DFT results

V grown pseudomorphically on Rh(111); DFT (PBEsol) (remark: the same calculation in r2SCAN+rVV10 missed its lab check on wetting; the program warned about an electronic state); first-layer binding energy per atom with respect to isolated gas-phase atoms (positive if bound): 6.02 eV
pseudomorphic Ni on Os(0001); rev-vdW-DF2 (remark: the same calculation in r2SCAN+rVV10 missed its lab check on wetting; the program warned about an electronic state); first-layer binding energy per atom with respect to isolated gas-phase atoms (positive if bound): 5.06 eV
Nb grown pseudomorphically on W(110); rev-vdW-DF2 (remark: the same calculation in r2SCAN+rVV10 missed its lab check on wetting; the program warned about an electronic state); first-layer binding energy per atom with respect to isolated gas-phase atoms (positive if bound): 7.89 eV
V grown pseudomorphically on Ti(0001); DFT (PBEsol) (remark: the same calculation in r2SCAN+rVV10 missed its lab check on wetting; the program warned about an electronic state; the slab's magnetism may be an artefact; a layer relaxed to another structure in this method); first-layer binding energy per atom with respect to isolated gas-phase atoms (positive if bound): 5.38 eV
pseudomorphic Nb on a WS2 monolayer; DFT (PBEsol) (remark: the same calculation in r2SCAN+rVV10 missed its lab check on wetting; the program warned about an electronic state); first-layer binding energy per atom with respect to isolated gas-phase atoms (positive if bound): 5.90 eV
V grown pseudomorphically on Mo(110); rev-vdW-DF2 (remark: the same calculation in r2SCAN+rVV10 missed its lab check on wetting; the program warned about an electronic state); first-layer binding energy per atom with respect to isolated gas-phase atoms (positive if bound): 5.74 eV
Zr grown pseudomorphically on Mg(0001); r²SCAN+rVV10 in VASP (remark: this method missed its lab check on wetting); first-layer binding energy per atom with respect to isolated gas-phase atoms (positive if bound): 5.16 eV; burial energy per atom of the first monolayer, below the substrate's top layer: -0.46 eV
Nb grown pseudomorphically on Pt(111); DFT (PBEsol) (remark: the same calculation in r2SCAN+rVV10 missed its lab check on wetting; the program warned about an electronic state); first-layer binding energy per atom with respect to isolated gas-phase atoms (positive if bound): 7.84 eV